Calculations on the Al(In) defect in ScIn2Hf4N7 [C2/m] (1/4 substitution) with LDA (remark: doubtful: it includes the strain energy of another functional's geometry) yield a substitution energy of -2.8 eV.
Calculations on the Au(Cu) defect (site 2 of 2) in 2H Cu3Al martensite (1/24 substitution) with MACE-MPA-0 (machine-learned potential) yield a substitution energy of 0.0 eV.
Calculations on the P(Se) defect (site 2 of 2) in Zn4SSe3 [I-42m] (1/12 substitution) with HSE06 (remark: doubtful: it includes the strain energy of another functional's geometry) yield a substitution energy of 2.7 eV.
Calculations on the Rh(Zn) defect in LiNbO3-type ZnTiO3 [R3c] (1/8 substitution) with PBEsol yield a substitution energy of 2.9 eV.
With r2SCAN, we obtain for the Se(Cu) defect (site 2 of 2) in kesterite Cu2ZnGeS4 [I-4] (1/8 substitution) (remark: doubtful: the cells may differ in a second way, such as a distortion that only some of them made, so their differences needn't come from the stated change) a substitution energy of 3.0 eV.
With WC, we obtain for the Si(P) defect in In5P2AsSb2 [Cm] (1/6 substitution) (remark: doubtful: it includes the strain energy of another functional's geometry) a substitution energy of 1.2 eV.
Calculations on Cl substituting for S (next to 3 In and 1 Rh) in RhIn2S4 [Imma] (1 in 16) with MS-PBEl (remark: doubtful: it includes the strain energy of another functional's geometry) yield a substitution energy of -0.2 eV.
With HSE06, we obtain for Ni substituting for Co in Sc3CoAl5 [Amm2] (1 in 4) a substitution energy of -1.0 eV.
Calculations on the Fe(Mo) defect in W2MoSe2Te4 [P-6m2] (1/4 substitution) with TM (remark: doubtful: it includes the strain energy of another functional's geometry) yield a substitution energy of 2.5 eV.
With r2SCAN, we obtain for the Al(Si) defect in Mg2Pd3Si [R-3m] (1/4 substitution) a substitution energy of 0.0 eV.
Calculations on the Al(B) defect in Ca3BPO3 [P6_3/mmc] (1/6 substitution) with AM05 (remark: doubtful: it includes the strain energy of another functional's geometry) yield a substitution energy of 1.9 eV.
Calculations on the Nb(Hf) defect (12-fold site) in Hf6VAs2 [P31m] (1/18 substitution) with PBEsol yield a substitution energy of 0.0 eV.